DFT results

- m-HfO2, Ag-for-Hf substitution (AgHf), charge -2, spin 1/2, about C1 symmetry, nucleus: Hf with 7 O at 1.97 to 2.25 Å, 3.82 Å from the atom with the most spin: PBEsol on HSE06 geometries (remark: hardly checked against measurements for such a metal; the isotropic part lacks core polarization) isotropic ¹⁷⁷Hf hyperfine coupling a 6.62 MHz, axial ¹⁷⁷Hf hyperfine coupling b (A∥ = a + 2b) 1.06 MHz